We ran r2SCAN on gold substituting for silicon with added hydrogen close to the interface between Si4O5N2 and Si(001) (3.4 Å into the Si from interface 1) (remark: one site in one model; not checked against measurements) and found that its defect binding energy (positive if binding is favorable) relative to H_i placed 5.5 Å inside the Si, with the Fermi energy at the VBM of Si is 1.01 eV, its binding energy EB (reference: H interstitial 5.5 Å into the Si, EF = (EC + EV)/2 in Si, positive means bound) is 1.36 eV and its binding energy Eb vs. H_i located 5.5 Å into the Si (EF at the Si CBM, positive = bound) is 1.28 eV.